Computed values

BaCaMg$_4$Bi$_4$ in #65; PBEsol; volume: 30 Å³/atom
BaPb$_5$O$_6$ in #12; r²SCAN; volume: 19 Å³/atom
C$_{18}$H$_{24}$N$_2$O$_4$ in #2, at 1 GPa; AK13; hole mass (harmonic mean over directions): 2.160 m_e
LiCuHgSiS$_4$ in #82; HSE12s; volume: 20 Å³/atom
C$_3$Se$_8$ in #2, at 1 GPa; r²SCAN+D3(BJ); theoretical smallest direct gap: 1.359 eV
Sc$_5$CuSe$_6$S$_2$ in #160, -0.5% biaxial strain in the (0001) plane; GLLB-SC; theoretical band gap: 2.1 eV
Na$_2$ZrSO$_6$ in #148; MACE-MPA-0 (machine-learned potential); volume: 11 Å³/atom
Ni$_5$CuSb$_2$ in #166, R-3m order with 50% unlike pairs; r²SCAN; volume: 13 Å³/atom
MgSn$_3$O$_4$ in #107; r²SCAN+D3(BJ); hole mass (harmonic mean over directions): 1.571 m_e
RbNiO6I in P312, at 3 GPa; DD-RSH-CAM; theoretical smallest direct gap: 4.807 eV; median energy of the optical transitions: 8.716 eV
Co$_3$Ni in #221, at 8 GPa; PBEsol; density: 9.719 g/cm³; mean distance to the nearest neighbour: 2.423 Å; shortest distance from Ni to another atom: 2.423 Å
Sc$_3$NiZn$_2$ in #164, at 9 GPa; r²SCAN; change in volume: -7.914 %